First-principles data

Calculations on CaPbTi<sub>2</sub>O<sub>6</sub> (#38) with r2SCAN+U yield a first-step weight loss due to O<sub>2</sub> release of 3.6 %.
Calculations on NaYIrO4 (Pnma) with r2SCAN yield a first-step weight loss due to O<sub>2</sub> release of 5.1 %.
With r2SCAN+U, we obtain for Li<sub>5</sub>Ni<sub>3</sub>Sn<sub>2</sub>O<sub>10</sub> (#1) a first-step weight loss due to O<sub>2</sub> release of 1.3 %.
Calculations on Na2NpO4 (Pbca) with r2SCAN+U yield a first-step weight loss due to O<sub>2</sub> release of 2.3 %.